Simulation summary

We ran r²SCAN+rVV10 on OsTa$_{3}$Se$_{2}$ [P4mm] and found that its volume is 18 Å³ per atom.